Calculated properties

HISS+SOC run on HfNi2Si2 (I4/mmm) finished: N(E) within ~0.2 eV of E_F = 0.301 states/eV per atom
DFT-PBEsol run on Be2HgZnSe4 (Cm) finished: harmonic mean of the directional hole effective masses = 0.277 mₑ, G_VRH = 29.83 GPa, Hill Young's modulus E_H = 77.63 GPa, ν (Hill average) = 0.301, polycrystalline longitudinal elastic wave velocity v_l = 4.200 km/s
BEEF-vdW run on MoCu3Al2 (P4/mmm) finished: bulk modulus B_0 = 142 GPa
SevenNet-0 (machine-learned potential) run on Mn3FeAl4 (P4/mmm), -1.5% biaxial strain in the (110) plane finished: atomic volume = 12 Å³ per atom